{"formula": "KGe₃As₃", "sg": "Pnma, #62", "xc": "r²SCAN+rVV10", "net moment [μB/atom]": 0.0}
{"formula": "TaScMg₂O₆", "sg": "R3, #146", "xc": "r²SCAN", "net moment [μB/atom]": 0.0}
{"formula": "SnAg₇", "sg": "Fm3̄m, #225", "xc": "r²SCAN+rVV10", "net moment [μB/atom]": 0.0}
{"formula": "Mg2PtGe", "sg": "P63/mmc", "xc": "r²SCAN", "net moment [μB/atom]": 0.0}
{"formula": "RhCaSr₂", "sg": "Pnma, #62", "xc": "r²SCAN", "net moment [μB/atom]": 0.0}
{"formula": "Zr31TcN32", "sg": "Pm-3m", "xc": "PBEsol", "net moment [μB/atom]": 0.0}
{"formula": "La2Pt7In12", "sg": "P-6", "xc": "r²SCAN+rVV10", "net moment [μB/atom]": 0.0}
{"formula": "V₄₇AuN₂₄", "sg": "Cm, #8", "xc": "r²SCAN", "net moment [μB/atom]": 0.0}
{"formula": "TaCs₁₀AsS₈Cl₄", "sg": "Imm2, #44", "xc": "HSEsol", "net moment [μB/atom]": 0.0}
{"formula": "MoNa₃N₃", "sg": "Cc, #9", "xc": "r²SCAN+rVV10", "net moment [μB/atom]": 0.0}
{"formula": "SnAg₄Se₅", "sg": "I4/m, #87", "xc": "r²SCAN", "net moment [μB/atom]": 0.0}
{"formula": "WRu5", "sg": "P-62m", "xc": "r²SCAN", "net moment [μB/atom]": 0.0}